crystal  space group  case  functional  remark  principal ¹³⁹La hyperfine value (smallest in size) [MHz]  principal ¹³⁹La hyperfine value (middle in size) [MHz]  principal ¹³⁹La hyperfine value (largest in size) [MHz]
hexagonal La2O3  P-3m1  Ge on La's site next to a vacancy of La, charge -1, spin 1/2, about C1 symmetry, nucleus: La with 7 O at 2.34 to 2.71 Å, 2.71 Å from the atom with the most spin  hybrid DFT (HSE06)  this charge is never the stable one; the isotropic part lacks core polarization  -15.3  -16.6  -17.8